a mean-field microkinetic model on rev-vdW-DF2 (worse than guessing on published processes) run on thermal ALD of copper on Cu(111) from Cu(acac)(P(CH3)3) then HCHO, doses: 10 Pa for 2 s then 100 Pa for 10 s, with 5 s purges, acac: acetylacetonate (remark: this model missed its lab check; the model has no sink for the precursor's carbon, so any that stays limits growth; no growth of Cu, with solid C favoured; that may be false, as this functional puts deposition too far uphill; not yet steady; a gap in growth may be false, as a full layer can jam in the model) finished: net growth per cycle (GPC) of Cu at 200 °C = 0.14 atoms/nm²